{"formula": "NiFeCe2N", "sg": "P4/mmm", "xc": "DFT-r2SCAN", "calculated band gap [eV]": 0.0}
{"formula": "NaHCl2", "sg": "Pnnm", "xc": "GW (G0W0@PBEsol)", "calculated band gap [eV]": 8.3}
{"formula": "RbCdInI4Br2", "sg": "C2", "case": "-1.5% biaxial strain in the (001) plane", "xc": "DD-RSH-CAM", "calculated band gap [eV]": 4.1}
{"formula": "HZnOF", "sg": "Pmn21", "xc": "QSGW", "calculated band gap [eV]": 7.3, "measured": "HZnOF (Pna21): optical gap = 3.6 eV (298 K, direct transition assumed in Tauc analysis, UV-Vis Tauc plot)"}
{"formula": "Ag2LiPSe4", "sg": "I-4", "case": "lattice fixed to that of LiAg2SbSe4", "xc": "evGW0@r2SCAN", "calculated band gap [eV]": 2.0}
{"formula": "Ba4Ni", "sg": "Pm-3m", "xc": "r2SCAN+SOC", "calculated band gap [eV]": 0.0}
{"formula": "GaBAs2", "sg": "R3m", "xc": "DFT-HSE06", "calculated band gap [eV]": 0.9}
{"formula": "lithium tetrachlorogallate (LiGaCl4)", "sg": "I-4", "case": "at a pressure of 1 GPa", "xc": "DD-RSH-CAM", "calculated band gap [eV]": 8.5}
{"formula": "Sr2Ga2Se5", "sg": "Ima2", "case": "on the lattice of Sr2In2Se5", "xc": "GW (G0W0@r2SCAN)", "calculated band gap [eV]": 0.8}
{"formula": "C4H12F4O2S2Sn2", "sg": "P-1", "case": "at a pressure of 4.5 GPa", "xc": "DFT-HSE06", "calculated band gap [eV]": 4.9}
{"formula": "SrLa2TiO6", "sg": "R-3", "case": "on the lattice of SrLa2SnO6", "xc": "DFT-PBEsol", "calculated band gap [eV]": 3.0}
{"formula": "V5Se2S2", "sg": "C2/m", "xc": "HSE12s", "calculated band gap [eV]": 0.0}
{"formula": "hexagonal mercury(II) oxide", "case": "+0.75% (10-10) biaxial strain", "xc": "rev-vdW-DF2", "calculated band gap [eV]": 1.1, "measured": "unstrained HgO (Pnma): band gap = 2.19 eV (photoconductivity)"}
{"formula": "ZnMg3Ge2Si2O12", "sg": "P1", "xc": "HSE06@PBE", "calculated band gap [eV]": 5.1}
{"formula": "Ag2CuAsO4", "sg": "P1", "xc": "DFT-HSE06", "calculated band gap [eV]": 1.1}
{"formula": "GaIn4Au3Ba2", "sg": "P-4m2", "case": "-1.5% equibiaxial strain in (100), other strain components zero", "xc": "DFT-PBEsol", "calculated band gap [eV]": 0.0}
{"formula": "SnGaPt6", "sg": "Fm-3m", "xc": "DFT-HSE06", "calculated band gap [eV]": 0.0}
{"formula": "Ruddlesden–Popper Sr3V2O7", "sg": "I4/mmm", "case": "at 1.5 GPa", "xc": "DFT-r2SCAN", "calculated band gap [eV]": 0.0}
{"formula": "SnHf2S5Se", "sg": "P3m1", "xc": "TASK", "calculated band gap [eV]": 1.3}
{"formula": "ScSb3Se4Te2", "sg": "Cm", "xc": "HSE06+D3", "calculated band gap [eV]": 1.0}
{"formula": "Ca2TeSe2", "sg": "I4/mmm", "xc": "DFT-HSE06", "calculated band gap [eV]": 0.9}
{"formula": "CuBa2Si2O7", "sg": "P-421m", "case": "at a pressure of 4 GPa", "xc": "r2SCAN+rVV10", "calculated band gap [eV]": 1.3}
{"formula": "RbAu2As", "sg": "Cmcm", "xc": "DFT-HSE06", "calculated band gap [eV]": 1.5}
{"formula": "Pt2SSe", "sg": "P-4m2", "xc": "PBEsol+SOC", "remark": "doubtful: the gap is so narrow that the bands may be crossed or inverted", "calculated band gap [eV]": 0.1}
{"formula": "Al2Cu4NiTi", "sg": "Pmmm", "case": "+2% equibiaxial strain in (010), other strain components zero", "xc": "DFT-r2SCAN", "calculated band gap [eV]": 0.0}
{"formula": "CdCaAs", "sg": "C2/m", "xc": "OFR2", "calculated band gap [eV]": 0.9}
{"formula": "cubic cesium silver antimony chloride", "xc": "DFT-PBEsol", "calculated band gap [eV]": 1.1}
{"formula": "Zn4LaBa3", "sg": "P4/mmm", "xc": "DFT-HSE06", "calculated band gap [eV]": 0.0}
{"formula": "NbC2", "sg": "P6/mmm", "xc": "GW (G0W0@PBE)", "calculated band gap [eV]": 0.0}
{"formula": "Ag2ZnSnS4", "sg": "I-42m", "case": "at 1.5 GPa", "xc": "GLLB-SC", "calculated band gap [eV]": 1.3}
{"formula": "Cd8SeS3Te4", "sg": "Pm", "case": "at a pressure of 1 GPa", "xc": "DFT-r2SCAN", "calculated band gap [eV]": 0.5}
{"formula": "Sc6SnGeN", "sg": "F-43m", "xc": "DFT-HSE06", "calculated band gap [eV]": 0.0}